Calculated properties

r2SCAN+rVV10 gives the Ba2 Cd1 S3(101) surface in Pnma a surface energy of 0.68 J/m².